LDA run on Y2Zn8InGa in Immm, no. 71 finished: D(E) averaged from about 0.4 eV below to about 0.4 eV above E_F = 0.348 states/eV per atom